With DD-PBE0 on HSE06 geometries, we obtain for a defect pair of a gallium atom occupying a magnesium lattice site and a lithium atom occupying a magnesium lattice site in cubic MgO (magnesia) (No. 225) (charge +1, spin 1/2, about Cs symmetry, nucleus: O with 5 Mg at 2.14 to 2.22 Å and 1 Li at 2.31 Å, with the most spin) (remark: HSE06, which gave the structure, may spread the hole too far) a ¹⁷O A_iso of -44.1 MHz, an axial component of the ¹⁷O hyperfine tensor, (A∥ − A_iso)/2 of -117 MHz, an eQV_zz/h at the ¹⁷O nucleus of -15.3 MHz and a spin density integrated over the atom's Voronoi cell of 0.776 electrons.
Calculations on a defect pair of a niobium atom occupying a hafnium lattice site and a missing oxygen atom in monoclinic hafnium dioxide (charge -3, spin 1, on the O site with 3 Hf at a mean 2.08 Å, about C1 symmetry, nucleus: O with 2 Hf at 1.98 to 2.05 Å and 1 Nb at 2.17 Å, 2.17 Å from the atom with the most spin) with r2SCAN on HSE06 geometries (remark: the ground state is unsure; in a test radical the isotropic part was over 25% off the all-electron value) yield a ¹⁷O A_iso of -0.11 MHz and an axial component of the ¹⁷O hyperfine tensor, (A∥ − A_iso)/2 of 0.83 MHz.
With HSE06, we obtain for a rhenium atom occupying a gallium lattice site in monoclinic gallia (charge +3, spin 1/2, on the Ga site with 6 O at a mean 2.00 Å, about Cs symmetry, nucleus: O with 3 Ga at 1.94 to 2.15 Å and 1 Re at 2.02 Å, 2.02 Å from the atom with the most spin, mean of 2 alike) a ¹⁷O A_iso of -1.29 MHz, an axial component of the ¹⁷O hyperfine tensor, (A∥ − A_iso)/2 of -6.05 MHz, an eQV_zz/h at the ¹⁷O nucleus of -2.60 MHz, a quadrupole asymmetry parameter of 0.60, a spin density integrated over the atom's Voronoi cell of 0.041 electrons and a PAW-sphere p spin population of the atom of 0.018 electrons.
Calculations on a defect pair of a lanthanum atom occupying an aluminum lattice site and an yttrium atom occupying an aluminum lattice site in α-aluminium oxide (charge -1, spin 1/2, about C1 symmetry, nucleus: O with 3 Al at 1.80 to 2.00 Å and 1 La at 2.43 Å, 3.09 Å from the atom with the most spin) with DD-PBE0 on HSE06 geometries yield a ¹⁷O A_iso of -58.0 MHz, an axial component of the ¹⁷O hyperfine tensor, (A∥ − A_iso)/2 of -3.78 MHz, an eQV_zz/h at the ¹⁷O nucleus of 3.71 MHz and a spin density integrated over the atom's Voronoi cell of 0.065 electrons.
Calculations on C on O's site next to Ti on Zr's site in monoclinic ZrO2 (P21/c) (charge -1, spin 1/2, on the O site with 4 Zr at a mean 2.21 Å, about C1 symmetry, nucleus: O with 3 Zr at 2.10 to 2.23 Å and 1 Ti at 2.42 Å, 2.66 Å from the atom with the most spin) with DD-PBE0 on HSE06 geometries (remark: this charge is never the stable one) yield a ¹⁷O A_iso of -14.2 MHz, an axial component of the ¹⁷O hyperfine tensor, (A∥ − A_iso)/2 of -3.94 MHz, an eQV_zz/h at the ¹⁷O nucleus of -1.12 MHz and a spin density integrated over the atom's Voronoi cell of 0.026 electrons.
With PBEsol on HSE06 geometries, we obtain for a tellurium atom occupying an oxygen lattice site in B4 zinc(II) oxide (charge +1, spin 1/2, about C1 symmetry, nucleus: O with 4 Zn at 1.94 to 1.99 Å, 3.25 Å from the atom with the most spin) a ¹⁷O A_iso of -6.66 MHz, an axial component of the ¹⁷O hyperfine tensor, (A∥ − A_iso)/2 of -5.90 MHz, an eQV_zz/h at the ¹⁷O nucleus of -1.66 MHz and a spin density integrated over the atom's Voronoi cell of 0.036 electrons.
With HSE06, we obtain for a defect pair of a scandium atom occupying a hafnium lattice site and a tantalum atom occupying a hafnium lattice site in ordered Hf0.5Zr0.5O2 (No. 7) (polar orthorhombic phase, Hf and Zr in alternate (001) planes, charge -1, spin 1/2, about C1 symmetry, nucleus: O with 1 Ta at 2.05 Å, 1 Zr at 2.13 Å and 1 Hf at 2.15 Å, 2.05 Å from the atom with the most spin) a ¹⁷O A_iso of 4.09 MHz, an axial component of the ¹⁷O hyperfine tensor, (A∥ − A_iso)/2 of -3.54 MHz, an eQV_zz/h at the ¹⁷O nucleus of 2.64 MHz, a quadrupole asymmetry parameter of 0.18, a spin density integrated over the atom's Voronoi cell of 0.040 electrons and a l = 0 projected spin population in the atom's PAW sphere of -0.001 electrons.
With HSE06, we obtain for a defect pair of an aluminum atom occupying a silicon lattice site and a sulfur atom occupying an oxygen lattice site in α-quartz silicon dioxide (No. 154) (charge 0, spin 1/2, about C1 symmetry, nucleus: O with 1 Si at 1.59 Å and 1 Al at 1.69 Å, 3.01 Å from the atom with the most spin) a ¹⁷O A_iso of -1.01 MHz, an axial component of the ¹⁷O hyperfine tensor, (A∥ − A_iso)/2 of -3.09 MHz, an eQV_zz/h at the ¹⁷O nucleus of -3.87 MHz, a quadrupole asymmetry parameter of 0.22, a spin density integrated over the atom's Voronoi cell of 0.017 electrons and a PAW-sphere p spin population of the atom of 0.014 electrons.